Simulation summary

Q: What does LAK on r²SCAN geometries give for an O atom (bonded to 3 Ga; 2.78 Å from the defect) at an O vacancy holding one H (charge +1; as H on metal; the missing O was bonded to 2 Ga and 1 Zn; nearest metals Ga at 2.0 Å, Ga at 2.0 Å, Zn at 2.6 Å, Ga at 3.1 Å and Ga at 3.3 Å) in gallium zinc oxide (amorphous, 5 Ga per 1 Zn) (remark: such values missed their lab check; a learned potential made the glass)?
A: The ¹⁷O quadrupolar coupling constant C_Q is 4.61 MHz.

Task: estimate the LAK on r²SCAN geometries result for an O atom (bonded to 2 In and 2 Zn; 2.26 Å from the defect) at an O vacancy (charge +2; the missing O was bonded to 3 In and 1 Zn; nearest metals In at 2.0 Å, Zn at 2.2 Å, In at 2.2 Å, In at 2.9 Å and Zn at 3.1 Å) in a-In–Ga–Zn–O with cation ratio In:Ga:Zn = 10:1:1 (remark: such values missed their lab check; a learned potential made the glass; includes a lasting rearrangement of the glass).
Answer: ¹⁷O quadrupolar coupling constant C_Q 1.33 MHz

Task: estimate the r²SCAN result for an O atom (bonded to 2 In, 1 Ga and 1 Zn; to 1 In, 2 Ga and 1 Zn without the defect; 3.51 Å from the defect) at interstitial H (charge +1; as a hydroxyl; nearest metals Ga at 2.5 Å, In at 2.6 Å, Zn at 2.7 Å, In at 2.8 Å and Ga at 2.8 Å) in a-In–Ga–Zn–O with cation ratio In:Ga:Zn = 2:3:1 (remark: such values missed their lab check; a learned potential made the glass).
Answer: ¹⁷O quadrupolar coupling constant C_Q -3.09 MHz and asymmetry ηQ of the quadrupole coupling tensor 0.75

Q: What does HSE06 on r²SCAN geometries give for an O atom (bonded to 1 Ga and 2 Zn; 3.97 Å from the defect) at interstitial H (charge +1; as a hydroxyl; nearest metals Zn at 2.4 Å, Zn at 2.5 Å, Zn at 2.6 Å, Zn at 3.2 Å and Zn at 3.2 Å) in gallium zinc oxide (amorphous, 1 Ga per 2 Zn) (remark: such values missed their lab check; a learned potential made the glass)?
A: The ¹⁷O quadrupolar coupling constant C_Q is 4.90 MHz.

Q: What does r²SCAN give for an O atom (bonded to 4 In; to 3 In and 1 Ga without the defect; 3.67 Å from the defect) at an O vacancy (charge +2; the missing O was bonded to 2 In and 1 Ga; nearest metals In at 2.0 Å, In at 2.1 Å, Ga at 2.4 Å, In at 2.9 Å and Ga at 3.4 Å) in indium gallium oxide (amorphous, 2 In per 1 Ga) (remark: such values missed their lab check; a learned potential made the glass; includes a lasting rearrangement of the glass)?
A: The ¹⁷O quadrupolar coupling constant C_Q is -3.11 MHz and the asymmetry ηQ of the quadrupole coupling tensor is 0.71.

Q: What does HSE06 on r²SCAN geometries give for an O atom (bonded to 2 In and 2 Zn; 2.83 Å from the defect) at an O vacancy holding one H (charge -1; as H on metal; the missing O was bonded to 4 Zn; nearest metals Zn at 1.6 Å, Zn at 1.6 Å, Zn at 1.8 Å, Zn at 2.1 Å and Zn at 3.3 Å) in indium zinc oxide (amorphous, 1 In per 2 Zn) (remark: such values missed their lab check; a learned potential made the glass; it may ionize in a larger cell; metals trap two of the electrons, and in HSE06 such forms are almost never as stable as charge +1)?
A: The ¹⁷O quadrupolar coupling constant C_Q is 2.66 MHz.

Task: estimate the r²SCAN result for an O atom (bonded to 4 In; 1.86 Å from the defect) at an O vacancy (charge +2; the missing O was bonded to 3 In and 1 Ga; nearest metals In at 2.0 Å, In at 2.0 Å, Ga at 2.2 Å, In at 2.6 Å and Ga at 3.7 Å) in indium gallium oxide (amorphous, 3 In per 1 Ga) (remark: such values missed their lab check; a learned potential made the glass).
Answer: ¹⁷O quadrupolar coupling constant C_Q 2.23 MHz and asymmetry ηQ of the quadrupole coupling tensor 0.53

Q: What does LAK on r²SCAN geometries give for an O atom (bonded to 1 In and 3 Zn; 3.63 Å from the defect) at interstitial H (charge +1; as a hydroxyl; nearest metals Zn at 2.4 Å, Zn at 2.5 Å, In at 2.6 Å, In at 2.9 Å and Zn at 2.9 Å) in indium zinc oxide (amorphous, 1 In per 3 Zn) (remark: such values missed their lab check; a learned potential made the glass; includes a lasting rearrangement of the glass; the sign means little, as η is near 1)?
A: The ¹⁷O quadrupolar coupling constant C_Q is 3.20 MHz.

Q: What does HSE06 on r²SCAN geometries give for an O atom (bonded to 1 In and 2 Ga; 2.63 Å from the defect) at an O vacancy (charge 0; the missing O was bonded to 1 In and 3 Ga; nearest metals Ga at 1.4 Å, In at 2.0 Å, Ga at 2.3 Å, Ga at 2.6 Å and Ga at 3.5 Å) in a-In–Ga–Zn–O with cation ratio In:Ga:Zn = 1:2:1 (remark: such values missed their lab check; a learned potential made the glass)?
A: The ¹⁷O quadrupolar coupling constant C_Q is -4.65 MHz.

Q: What does r²SCAN give for an O atom (bonded to 1 In and 2 Ga; 1.56 Å from the defect) at interstitial H (charge +1; as a hydroxyl; nearest metals Ga at 2.3 Å, Zn at 2.4 Å, Zn at 2.4 Å, Ga at 2.7 Å and Zn at 2.7 Å) in a-In–Ga–Zn–O with cation ratio In:Ga:Zn = 1:3:2 (remark: such values missed their lab check; a learned potential made the glass; the sign means little, as η is near 1)?
A: The ¹⁷O quadrupolar coupling constant C_Q is -4.44 MHz and the asymmetry ηQ of the quadrupole coupling tensor is 0.97.

Q: What does LAK on r²SCAN geometries give for an O atom (bonded to 1 Ga and 3 Zn; 3.59 Å from the defect) at an O vacancy (charge +2; the missing O was bonded to 4 Zn; nearest metals Zn at 2.0 Å, Zn at 2.2 Å, Zn at 2.6 Å, Zn at 2.9 Å and Zn at 3.3 Å) in gallium zinc oxide (amorphous, 1 Ga per 5 Zn) (remark: such values missed their lab check; a learned potential made the glass)?
A: The ¹⁷O quadrupolar coupling constant C_Q is 1.66 MHz.

Q: What does r²SCAN with semicore states give for an O atom (bonded to 1 Ga and 2 Zn at 1.79 to 1.95 Å) in amorphous Ga-Zn oxide (Ga:Zn = 1:1) (defect-free, quenched sample 3) (remark: such values missed their lab check; a learned potential made the glass)?
A: The ¹⁷O quadrupolar coupling constant C_Q is 4.17 MHz.

Task: estimate the LAK on r²SCAN geometries result for an O atom (bonded to 3 In at 2.10 to 2.16 Å) in indium gallium oxide (amorphous, 1 In per 2 Ga) (quenched, defect-free, sample ID 5) (remark: such values missed their lab check; a learned potential made the glass).
Answer: ¹⁷O quadrupolar coupling constant C_Q 4.84 MHz

Q: What does r²SCAN give for an O atom (bonded to 2 Ga and 1 Zn; 3.10 Å from the defect) at an O vacancy holding two H (charge +2; as one H on metal and a hydroxyl; the missing O was bonded to 2 Ga and 2 Zn; nearest metals Ga at 1.9 Å, Zn at 1.9 Å, Ga at 2.4 Å, Zn at 2.5 Å and Zn at 3.3 Å) in gallium zinc oxide (amorphous, 2 Ga per 1 Zn) (remark: such values missed their lab check; a learned potential made the glass)?
A: The ¹⁷O quadrupolar coupling constant C_Q is 5.26 MHz and the asymmetry ηQ of the quadrupole coupling tensor is 0.63.

Task: estimate the r²SCAN result for an O atom (bonded to 1 In and 2 Ga; 2.88 Å from the defect) at an O vacancy (charge +2; the missing O was bonded to 1 In, 1 Ga and 1 Zn; nearest metals Ga at 2.0 Å, Zn at 2.3 Å, In at 2.8 Å, Ga at 3.1 Å and Zn at 3.1 Å) in a-In–Ga–Zn–O with cation ratio In:Ga:Zn = 1:4:1 (remark: such values missed their lab check; a learned potential made the glass; includes a lasting rearrangement of the glass).
Answer: ¹⁷O quadrupolar coupling constant C_Q 5.67 MHz and asymmetry ηQ of the quadrupole coupling tensor 0.24

Q: What does r²SCAN with semicore states give for an O atom (bonded to 2 In and 2 Zn at 1.94 to 2.15 Å) in a-In–Ga–Zn–O with cation ratio In:Ga:Zn = 2:1:2 (quenched, defect-free, sample ID 5) (remark: such values missed their lab check; a learned potential made the glass)?
A: The ¹⁷O quadrupolar coupling constant C_Q is -1.55 MHz.

Q: What does LAK on r²SCAN geometries give for an O atom (bonded to 3 Ga; 3.97 Å from the defect) at an O vacancy holding one H (charge +1; as H on metal; the missing O was bonded to 3 Ga; nearest metals Ga at 1.7 Å, Ga at 1.9 Å, Ga at 2.3 Å, Ga at 3.0 Å and Ga at 3.7 Å) in amorphous Ga2O3 (remark: such values missed their lab check; a learned potential made the glass)?
A: The ¹⁷O quadrupolar coupling constant C_Q is 5.19 MHz.

Q: What does r²SCAN give for an O atom (bonded to 1 In, 1 Ga and 1 Zn; 3.24 Å from the defect) at an O vacancy holding one H (charge +1; as H on metal; the missing O was bonded to 1 In, 1 Ga and 1 Zn; nearest metals Ga at 1.9 Å, Zn at 1.9 Å, In at 2.2 Å, Ga at 3.5 Å and Ga at 3.5 Å) in amorphous InGaZnO4 quenched at 3 K/ps (remark: such values missed their lab check; a learned potential made the glass)?
A: The ¹⁷O quadrupolar coupling constant C_Q is 3.64 MHz and the asymmetry ηQ of the quadrupole coupling tensor is 0.36.

Q: What does r²SCAN give for an O atom (bonded to 4 Zn; 2.83 Å from the defect) at interstitial H (charge -1; as a hydroxyl; nearest metals Zn at 2.3 Å, Zn at 2.4 Å, Zn at 2.5 Å, In at 2.5 Å and Zn at 2.8 Å) in a-In–Ga–Zn–O with cation ratio In:Ga:Zn = 5:1:6 (remark: such values missed their lab check; a learned potential made the glass; it may ionize in a larger cell; metals trap two of the electrons, and in HSE06 such forms are almost never as stable as charge +1; the sign means little, as η is near 1)?
A: The ¹⁷O quadrupolar coupling constant C_Q is -1.92 MHz and the asymmetry ηQ of the quadrupole coupling tensor is 0.92.

Q: What does r²SCAN with semicore states give for an O atom (bonded to 4 In at 2.08 to 2.21 Å) in a-In–Ga–Zn–O with cation ratio In:Ga:Zn = 4:1:1 (quenched, defect-free, sample ID 7) (remark: such values missed their lab check; a learned potential made the glass)?
A: The ¹⁷O quadrupolar coupling constant C_Q is -1.95 MHz.

Task: estimate the r²SCAN with semicore states result for an O atom (bonded to 2 In and 1 Zn at 2.02 to 2.29 Å) in amorphous In-Zn oxide (In:Zn = 2:1) (defect-free, quenched sample 8) (remark: such values missed their lab check; a learned potential made the glass).
Answer: ¹⁷O quadrupolar coupling constant C_Q 4.63 MHz

Task: estimate the HSE06 on r²SCAN geometries result for an O atom (bonded to 3 In and 1 Zn; 3.99 Å from the defect) at interstitial H (charge -1; as H on metal; nearest metals In at 1.9 Å, In at 1.9 Å, In at 3.2 Å, In at 3.2 Å and In at 3.5 Å) in indium zinc oxide (amorphous, 5 In per 1 Zn) (remark: such values missed their lab check; a learned potential made the glass; usually not the lowest form at this charge; includes a lasting rearrangement of the glass; the sign means little, as η is near 1).
Answer: ¹⁷O quadrupolar coupling constant C_Q 1.05 MHz

Task: estimate the LAK on r²SCAN geometries result for an O atom (bonded to 1 In and 2 Ga at 1.84 to 2.12 Å) in a-In–Ga–Zn–O with cation ratio In:Ga:Zn = 3:2:1 (quenched, defect-free, sample ID 7) (remark: such values missed their lab check; a learned potential made the glass).
Answer: ¹⁷O quadrupolar coupling constant C_Q 4.15 MHz

Task: estimate the LAK on r²SCAN geometries result for an O atom (bonded to 1 In and 2 Ga; 2.79 Å from the defect) at interstitial H (charge -1; as H on metal; nearest metals Ga at 1.5 Å, Ga at 2.6 Å, Ga at 2.9 Å, In at 2.9 Å and Ga at 3.0 Å) in indium gallium oxide (amorphous, 1 In per 1 Ga) (remark: such values missed their lab check; a learned potential made the glass; usually not the lowest form at this charge; includes a lasting rearrangement of the glass).
Answer: ¹⁷O quadrupolar coupling constant C_Q 5.40 MHz

Q: What does LAK on r²SCAN geometries give for an O atom (bonded to 3 In and 1 Zn; 2.91 Å from the defect) at interstitial H (charge +1; as a hydroxyl; nearest metals Zn at 2.4 Å, Zn at 2.5 Å, Zn at 2.5 Å, In at 2.6 Å and In at 2.7 Å) in a-In–Ga–Zn–O with cation ratio In:Ga:Zn = 5:1:3 (remark: such values missed their lab check; a learned potential made the glass; the structure isn't a minimum in HSE06; includes a lasting rearrangement of the glass)?
A: The ¹⁷O quadrupolar coupling constant C_Q is 3.86 MHz.

Q: What does LAK on r²SCAN geometries give for an O atom (bonded to 1 In, 1 Ga and 2 Zn; to 1 In, 1 Ga and 3 Zn without the defect; 3.08 Å from the defect) at interstitial H (charge -1; as a hydroxyl; nearest metals Zn at 2.5 Å, In at 2.7 Å, Zn at 2.7 Å, Zn at 2.8 Å and In at 3.1 Å) in a-In–Ga–Zn–O with cation ratio In:Ga:Zn = 2:1:3 (remark: such values missed their lab check; a learned potential made the glass; metals trap two of the electrons, and in HSE06 such forms are almost never as stable as charge +1; includes a lasting rearrangement of the glass)?
A: The ¹⁷O quadrupolar coupling constant C_Q is 2.25 MHz.

Q: What does LAK on r²SCAN geometries give for an O atom (bonded to 2 In and 1 Zn at 1.86 to 2.10 Å) in a-In–Ga–Zn–O with cation ratio In:Ga:Zn = 1:1:4 (quenched, defect-free, sample ID 6) (remark: such values missed their lab check; a learned potential made the glass)?
A: The ¹⁷O quadrupolar coupling constant C_Q is 4.81 MHz.

Task: estimate the LAK on r²SCAN geometries result for an O atom (bonded to 1 Ga and 3 Zn; to 1 In, 1 Ga and 2 Zn without the defect; 3.44 Å from the defect) at interstitial H (charge -1; as a hydroxyl; nearest metals Zn at 2.6 Å, Zn at 2.6 Å, Zn at 2.6 Å, Ga at 2.7 Å and Zn at 2.7 Å) in a-In–Ga–Zn–O with cation ratio In:Ga:Zn = 1:3:6 (remark: such values missed their lab check; a learned potential made the glass; metals trap two of the electrons, and in HSE06 such forms are almost never as stable as charge +1; includes a lasting rearrangement of the glass).
Answer: ¹⁷O quadrupolar coupling constant C_Q -1.94 MHz

Task: estimate the HSE06 on r²SCAN geometries result for an O atom (bonded to 4 In; 4.00 Å from the defect) at an O vacancy holding one H (charge +1; as H on metal; the missing O was bonded to 1 In, 2 Ga and 1 Zn; nearest metals Ga at 1.8 Å, Zn at 1.8 Å, In at 2.2 Å, Ga at 2.9 Å and In at 3.7 Å) in a-In–Ga–Zn–O with cation ratio In:Ga:Zn = 2:1:1 (remark: such values missed their lab check; a learned potential made the glass).
Answer: ¹⁷O quadrupolar coupling constant C_Q -2.26 MHz

Q: What does r²SCAN give for an O atom (bonded to 1 In and 2 Ga; 3.26 Å from the defect) at interstitial H (charge -1; as a hydroxyl; nearest metals Ga at 2.6 Å, In at 2.7 Å, Ga at 2.8 Å, Ga at 2.9 Å and Ga at 3.2 Å) in indium gallium oxide (amorphous, 1 In per 5 Ga) (remark: such values missed their lab check; a learned potential made the glass; metals trap two of the electrons, and in HSE06 such forms are almost never as stable as charge +1; includes a lasting rearrangement of the glass)?
A: The ¹⁷O quadrupolar coupling constant C_Q is 3.52 MHz and the asymmetry ηQ of the quadrupole coupling tensor is 0.15.

Q: What does r²SCAN with semicore states give for an O atom (bonded to 3 In and 1 Zn at 1.96 to 2.25 Å) in amorphous In-Ga-Zn oxide (In:Ga:Zn = 1:1:2) (defect-free, quenched sample 8) (remark: such values missed their lab check; a learned potential made the glass; the sign means little, as η is near 1)?
A: The ¹⁷O quadrupolar coupling constant C_Q is -1.39 MHz.